{"formula": "reaction Al(CH3)3* → Al(CH3)2* + CH3* on Al-terminated RuAl(100) precovered with 2.5 Me-amd per nm²", "case": "1.61 nm² cell, Me-amd: N,N'-dimethylacetamidinate", "xc": "harmonic transition-state theory on r²SCAN+rVV10//rev-vdW-DF2", "remark": "the same calculation in rev-vdW-DF2 missed its lab check on clean surfaces' barriers; the layer rearranges into a higher form than its reference, and a lower one may exist; any barrier to entering the layer is left out", "log10 γ (reaction probability per gas-phase collision with the surface, no blocking by the layer, 300 °C)": -5.8}
{"formula": "H_i point defect near the interface of a-Y2O3 on a-SiO2", "case": "1.3 Å into the amorphous SiO2 from interface 1, bonded to 1 O at charge +1, bonded to 1 Si at charge -1", "xc": "TASK", "remark": "one site in one model; a metastable level in HSE06; the same calculation in HSE06 missed its lab check", "ε(+1/0) − E_VBM, a-Y2O3 [eV]": 5.03}
{"formula": "periclase (MgO)", "case": "Sc_Mg-Ti_Mg complex, in its lowest form at each charge", "xc": "DD-r²SCAN", "remark": "the pair may not be bound; not checked against measurements", "trace of the relaxation volume tensor for q = +2, E_F at the VBM [Å³]": 8.4, "ΔV_rel (q = +2, E_F = E_C) [Å³]": 29.1}
{"formula": "α-quartz SiO2(10-10) with 7.6 vicinal silanols per nm²", "case": "C atom (in C5H16NSi, which has no bond to the surface; bonded to 3 H and N; one of 2 alike) of reacted SiMe3(NMe2) (turned into C5H16NSi (with H from the slab, with no bond to the surface)), coverage 0.76 per nm²", "xc": "r²SCAN ΔSCF on r²SCAN+rVV10 geometries", "remark": "its lab check passed, but had no case like this; other products may be lower", "C 1s BE (vs. E_vac of the adsorbate-free surface, one-point calibration to experiment) [eV]": 292.16}
{"formula": "a free-standing (010) film of 6 cation layers cut from non-polar orthorhombic (Pbcn) ZrO2", "case": "indexed on a 5.0 × 5.6 × 5.2 Å cell, bare", "xc": "r²SCAN+rVV10", "remark": "not checked against measurements; the Pbcn crystal isn't quite a minimum; it may have no barrier to the lower form; only metastable", "mean surface M–(μ_3-O) bond distance [angstrom]": 2.05, "average Bader charge of 3-fold coordinated surface O [e]": -1.29}
{"formula": "O-covered Pt(111) surface", "case": "4.2 O atoms/nm²", "xc": "RPBE on rescaled rev-vdW-DF2 geometries", "remark": "the same calculation in rev-vdW-DF2 missed its lab check on pure metals", "average adsorption energy per O atom relative to H2O(g) − H2(g), negative if exothermic [eV]": 1.56}
{"formula": "non-crystalline Ga2O3", "case": "Ga atom (with a share of the trapped electrons; neighbours O at 1.92, 2.01, 2.01 and 2.11 Å; nearest metal Ga at 2.46 Å; 3.34 Å from the defect) at interstitial H (charge -1; as a hydroxyl; nearest metals Ga at 2.5 Å, Ga at 2.6 Å, Ga at 3.1 Å, Ga at 3.1 Å and Ga at 3.2 Å)", "xc": "HSE06 ΔSCF on r²SCAN geometries", "remark": "not checked against measurements; a learned potential made the glass; metals trap two of the electrons; includes a lasting rearrangement of the glass; without the cell's charged background, about 0.2 eV higher per unit of positive charge", "XPS chemical shift ΔE_b of the Ga 2p level relative to its mean in the defect-free film [eV]": -1.08}
{"formula": "zinc-blende CdTe", "sg": "F-43m", "case": "Ge on Cd's site, in its lowest form at each charge", "xc": "HSE06", "remark": "not checked against measurements", "E(+1/0) - E_VBM [eV]": 0.72, "pressure coefficient of ε(+1/0) − E_V [meV/GPa]": 23, "pressure coefficient of the depth of the (+1/0) charge transition level below the conduction band edge [meV/GPa]": 63, "experimental value": "CdTe (F-43m): defect level below the conduction band 0.95 eV (for Ge, deep donor, Cd site)"}